Simulation summary

Cu₃PtSr₂As₄ (space group P4̄m2) by PET-MAD-S 1.6 (machine-learned potential) -> heat of formation -0.62 eV atom⁻¹
SrNa₂O₂(112̄0) slab (space group P3̄m1), 11.2-Å-thick slab by rev-vdW-DF2 -> E_vac − E_CBM 2.11 eV
delta-GaSe (space group P6₃mc) by r2SCAN+D3(BJ) -> heat of formation -0.68 eV atom⁻¹; vs observed: GaSe (phase not stated): formation enthalpy -161.2 kJ/mol
CoPSe(001) slab (space group P2₁3), 11.0-Å-thick slab by LDA -> ionization energy 5.13 eV
AlTiZrSc (space group P4/nmm) by HSE -> near-Fermi-level density of states (DOS, window half-width ≈ 0.2 eV) 0.682 states/eV per atom
PtMn₃Nb₂ (space group R3̄m), zinc on the platinum site (Zn_Pt), 1 in every 4 substituted by GGA-PBEsol -> energy of substitution 0.98 eV
Al₁₂W (space group Im3̄), silicon on the tungsten site (Si_W), 1 in every 4 substituted by r2SCAN+SOC -> near-Fermi-level density of states (DOS, window half-width ≈ 0.4 eV) 0.309 states/eV per atom
InZnAgTi (space group P4mm) by GGA-PBEsol (remark: without LO-TO splitting) -> ω_max(Γ) 229 cm^-1